Calculated properties

Cu3Au-type TiPt<sub>3</sub>, ε_[110] = -1%, uniaxial / WC / reflectance R at λ = 589 nm: 60.84 % / real refractive index (589 nm): 5.436 / extinction coefficient at 589 nm: 3.756 / real refractive index (193 nm): 1.402 / extinction coefficient at 193 nm: 1.849
Sn<sub>6</sub>S<sub>2</sub>PoTe<sub>3</sub> (C2/m) / SOGGA / reflectance R at λ = 589 nm: 72.81 % / real refractive index (589 nm): 3.475 / extinction coefficient at 589 nm: 5.576 / real refractive index (193 nm): 1.188 / extinction coefficient at 193 nm: 2.069
Hf<sub>3</sub>In<sub>2</sub> (R-3m) / r2SCAN meta-GGA / reflectance R at λ = 589 nm: 50.32 % / real refractive index (589 nm): 3.456 / extinction coefficient at 589 nm: 2.823 / real refractive index (193 nm): 1.381 / extinction coefficient at 193 nm: 2.252
InGeP (P63mc), -3% biaxial strain in the (11-20) plane / DFT (PBEsol) / reflectance R at λ = 589 nm: 69.61 % / real refractive index (589 nm): 3.124 / extinction coefficient at 589 nm: 4.910 / real refractive index (193 nm): 0.556 / extinction coefficient at 193 nm: 2.348
Cu<sub>2</sub>HgSnS<sub>4</sub> (I-4) / r2SCAN meta-GGA / reflectance R at λ = 589 nm: 27.09 % / real refractive index (589 nm): 2.852 / extinction coefficient at 589 nm: 0.899 / real refractive index (193 nm): 2.178 / extinction coefficient at 193 nm: 1.527
Hf<sub>2</sub>ZrVO<sub>8</sub> (P-42m) / DFT (PBEsol) (remark: doubtful: two programs disagree under PBEsol) / reflectance R at λ = 589 nm: 17.44 % / real refractive index (589 nm): 2.434 / extinction coefficient at 193 nm: 1.389
Ta<sub>4</sub>Mo<sub>3</sub> (I4/mmm) / r2SCAN meta-GGA / reflectance R at λ = 589 nm: 53.75 % / real refractive index (589 nm): 3.399 / extinction coefficient at 589 nm: 3.169 / real refractive index (193 nm): 1.198 / extinction coefficient at 193 nm: 3.339
Hf<sub>5</sub>Si<sub>3</sub> (P6<sub>3</sub>/mcm) / r2SCAN meta-GGA / reflectance R at λ = 589 nm: 53.49 % / real refractive index (193 nm): 2.180 / extinction coefficient at 193 nm: 2.095
BeHg<sub>3</sub>TeS<sub>3</sub> (Amm2) / BEEF-vdW / reflectance R at λ = 589 nm: 32.71 % / real refractive index (589 nm): 3.384 / extinction coefficient at 589 nm: 0.947 / real refractive index (193 nm): 2.047 / extinction coefficient at 193 nm: 1.676
hydrogen iodide (Fm-3m), P = 1.5 GPa / SCAN / reflectance R at λ = 589 nm: 67.68 % / real refractive index (589 nm): 4.440 / extinction coefficient at 589 nm: 5.035 / real refractive index (193 nm): 2.076 / extinction coefficient at 193 nm: 0.072
Ge<sub>3</sub>Si<sub>3</sub>C<sub>4</sub> (Imm2), +2.25% shear, axes [010] and [100] / DFT (PBEsol) / reflectance R at λ = 589 nm: 19.05 % / real refractive index (589 nm): 2.405 / extinction coefficient at 589 nm: 0.538 / real refractive index (193 nm): 2.403 / extinction coefficient at 193 nm: 2.806
Ba<sub>2</sub>Cu<sub>6</sub>In (P-3m1), in the unit cell of Ba<sub>2</sub>Ag<sub>6</sub>In / r2SCAN meta-GGA / reflectance R at λ = 589 nm: 59.67 % / real refractive index (589 nm): 1.950 / extinction coefficient at 589 nm: 3.262 / real refractive index (193 nm): 0.762 / extinction coefficient at 193 nm: 1.289
ZrTiPt<sub>2</sub>Pd<sub>4</sub> (P4/mmm) / WC / reflectance R at λ = 589 nm: 63.95 % / real refractive index (589 nm): 5.151 / extinction coefficient at 589 nm: 4.396 / real refractive index (193 nm): 1.144 / extinction coefficient at 193 nm: 1.950
ZnN (F-43m) / r2SCAN meta-GGA / reflectance R at λ = 589 nm: 87.54 % / real refractive index (589 nm): 0.364 / extinction coefficient at 589 nm: 3.135 / real refractive index (193 nm): 1.940 / extinction coefficient at 193 nm: 0.317
In<sub>4</sub>Al<sub>2</sub>Sb<sub>3</sub>As<sub>3</sub> (P-4m2) / r2SCAN meta-GGA / reflectance R at λ = 589 nm: 37.24 % / real refractive index (589 nm): 3.945 / real refractive index (193 nm): 0.932 / extinction coefficient at 193 nm: 2.308
stannite Cu2HgSnSe4 (I-42m), +1.2% biaxial strain in the (001) plane / r2SCAN meta-GGA / reflectance R at λ = 589 nm: 28.12 % / real refractive index (589 nm): 2.722 / extinction coefficient at 589 nm: 1.137 / real refractive index (193 nm): 2.081 / extinction coefficient at 193 nm: 1.691